DFT results

compound  case  theory  remark  result
a-SiO2 with an areal fluorine density of 4.1×10¹⁴ cm⁻²  etch step (*O)SiF3 + H(g) → *O• + SiHF3(g) (H• breaking the last Si-O back bond, from the Si side; once the site has reacted with 2 HF), initial Si site coordination: 3 F at 1.56/1.57/1.57 Å + 1 O at 1.60 Å, A_cell = 1.45 nm²  HSE06-D3(BJ)//r2SCAN+rVV10  not checked against measurements; one patch of a glass that a learned potential made; one site of one small amorphous model; the surface is metastable, as it has a lower form  adsorption energy of the reactant in the initial state, negative when bound -0.04 eV
Cl/Si(100)-(2×1) with Cl-Si-Si-Cl dimers  etch step (*Si)2(*SiCl)SnCl + Cl2(g) → (*Si)2SnCl2 + *SiCl2 (Cl2 breaking the Sn-Si dimer bond; Sn in place of the reacting Si atom), computational cell spanning 1.18 nm² in the surface plane  HSE06-D3(BJ)//r2SCAN+rVV10  not checked against measurements  energy of adsorption before reaction (negative = favourable) -0.23 eV; ΔE_rxn (separated reactants → product, best site found) -1.88 eV
pristine (110) facet of InP  reaction Zn(C2H5)2(g) → ZnC2H5* + C2H5* (dissociative adsorption; ZnC2H5 goes to the P atom and C2H5 to the In atom) at two bonded surface atoms (bare In and bare P), calculated in a cell of 1.47 square nanometers  RPBE//r2SCAN+rVV10  not checked against measurements  pre-reaction adsorption energy (negative = energetically favorable) 0.32 eV; reaction energy relative to the separated reactants -0.39 eV
H-terminated Ge(111) (one H per surface Ge atom)  etch step (*Ge)3Ge(OH) + H2O(g) → (*Ge)2Ge(OH)2 + *GeH (H2O breaking the Ge-Ge back bond), computational cell spanning 1.25 nm² in the surface plane  r2SCAN+rVV10  not checked against measurements  energy of adsorption before reaction (negative = favourable) -0.40 eV; reaction energy from separated reactants to product 0.60 eV
5-coordinated surface site of GaF3 (01-12)  ligand transfer F* + HCOOH → HCOO* + HF, which hands HCOO to a top Ga atom (originally bonded to 5 F), simulation cell with a 2.01 nm² cross-section parallel to the surface  HSE06-D3(BJ)//r2SCAN+rVV10  not checked against measurements  adsorption energy of the reactant in the initial state, negative when bound -1.77 eV; reaction energy ΔE = E(separated products) − E(separated reactants) -1.06 eV; reaction energy before product desorption, relative to the separated reactants -2.30 eV; ΔE_des of the gaseous product 1.24 eV
OH/NH-terminated β-Si3N4(0001) (6.0 OH/nm², 6.0 NH/nm²)  etch step (*N)SiF3 + HF(g) → *NH + SiF4(g) (HF breaking the last Si-N back bond, with a neighbouring group of the surface as the proton's relay; once the site has reacted with 2 HF), computational cell spanning 1.50 nm² in the surface plane  RPBE//r2SCAN+rVV10  not checked against measurements; the surface is metastable, as it has a lower form  energy of adsorption before reaction (negative = favourable) -0.30 eV; reaction energy ΔEr (free reactants → free products) -1.00 eV; reaction energy ΔE at the most favourable site found (isolated reactants to isolated products) -1.15 eV; energy of the adsorbed products relative to the separated reactants -0.86 eV
H/InN(000-1)  reaction GaCl(g) + H* → GaHCl* (insertion in a surface bond) at a surface N atom, three out of four top-layer atoms carry H, 1.30 nm² simulation cell  rev-vdW-DF2//r2SCAN+rVV10  not checked against measurements  ΔE_ads before reaction (negative if bound) -1.48 eV; reaction energy relative to the separated reactants -0.47 eV
2×1-reconstructed Si0.5Ge0.5(100) surface, one F per dimer atom  etch step F2(g) → 2 F (together on a further Si), with the surface's Ge-Si and Si-F parted, and Ge-F formed (the first reaction of F2 near the Ge-Si back bond of (*Si)GeF3; once the site has reacted with 2 F2), near the site: one Si atom starts bonded to Si at 2.35, Si at 2.37, Si at 2.37, Ge at 2.38 Å, 1.22 nm² cell  ωB97M-V//r2SCAN+rVV10  not checked against measurements; one random arrangement of the alloy  adsorption energy of the reactant in the initial state, negative when bound -0.13 eV; reaction energy from the separated reactants to the product -7.00 eV
α-AlF3(01-12), six-coordinated site  ligand transfer F* + Al(CH3)3 → CH3* + AlF(CH3)2, which hands CH3 to a top Al atom (originally bonded to 6 F; already with 1 CH3 in place of as many F), simulation cell with a 1.92 nm² cross-section parallel to the surface  HSE06-D3(BJ)//r2SCAN+rVV10  not checked against measurements  adsorption energy of the reactant in the initial state, negative when bound -1.77 eV
chlorinated α-Al2O3(0001) with 5.1 terminal Cl/nm² and 5.1 bridging OH/nm²  reaction O-H* + ZnEt2 → O-ZnEt* + C2H6 (first ligand exchange), cell cross-section 1.37 nm² parallel to the surface  ωB97M-V//r2SCAN+rVV10  not checked against measurements  ΔE_ads before reaction (negative if bound) -0.43 eV; net reaction energy including product desorption, from separated reactants to separated products -1.46 eV; reaction energy ΔE, separated reactants → separated products, at the most favorable site found -1.78 eV; reaction energy ΔE, separated reactants → adsorbed products (before desorption) -1.66 eV; energy of desorption of the gaseous product 0.20 eV
hydroxylated monoclinic HfO2(-111) with 2.3 terminal and 2.3 bridging OH/nm²  reaction O-H* + InMe3 → O-InMe2* + CH4 (first ligand exchange), cell cross-section 1.31 nm² parallel to the surface  HSE06-D3(BJ)//r2SCAN+rVV10  not checked against measurements  ΔE_ads before reaction (negative if bound) -1.42 eV; net reaction energy including product desorption, from separated reactants to separated products -1.76 eV; reaction energy ΔE, separated reactants → separated products, at the most favorable site found -2.24 eV; reaction energy ΔE, separated reactants → adsorbed products (before desorption) -2.05 eV; energy of desorption of the gaseous product 0.29 eV
H-covered Ge(001)-2×1  reaction SiH4(g) + H* → SiH3* + H2(g) (exchange with a surface group; the molecule's Si atom gives one of its own H atoms to the leaving group, and takes the surface's) at a surface Sn atom next to Ge, 2.56 nm² cell  HSE06-D3(BJ)//r2SCAN+rVV10  not checked against measurements  ΔE_ads before reaction (negative if bound) -0.30 eV; net reaction energy including product desorption, from separated reactants to separated products -0.42 eV; reaction energy ΔE, separated reactants → adsorbed products (before desorption) -0.50 eV; energy of desorption of the gaseous product 0.08 eV
OH-terminated β-Ga2O3(010) with 5.8 terminal OH/nm² plus 5.8 bridging OH/nm²  reaction OH* + N2H4 → NHNH2* + H2O (surface group's replacement), cell cross-section 1.37 nm² parallel to the surface  RPBE//r2SCAN+rVV10  not checked against measurements  ΔE_ads before reaction (negative if bound) -0.51 eV; net reaction energy including product desorption, from separated reactants to separated products 0.92 eV; reaction energy ΔE, separated reactants → separated products, at the most favorable site found 0.32 eV; reaction energy ΔE, separated reactants → adsorbed products (before desorption) 0.57 eV; energy of desorption of the gaseous product 0.35 eV
clean GaAs(110) surface under +1.5% in-plane strain  reaction AsH3(g) → AsH2* + H* (dissociative adsorption; AsH2 goes to the Ga atom and H to the As atom) at two bonded surface atoms (bare Ga and bare As), cell cross-section 1.39 nm² parallel to the surface  rev-vdW-DF2//r2SCAN+rVV10  not checked against measurements  ΔE_ads before reaction (negative if bound) -0.51 eV; reaction energy relative to the separated reactants -0.61 eV